HSE06-D3(BJ) on r2SCAN+rVV10 geometries run on AbbA BcA stacking of PtSSe (Se-Pt-S, bottom to top) on GaS, stacking written from the bottom layer up, anion sites capitalized, lattice mismatch fully accommodated by strain (remark: not checked against measurements) finished: electrostatic potential jump from the vacuum below to the vacuum above = -881.9 mV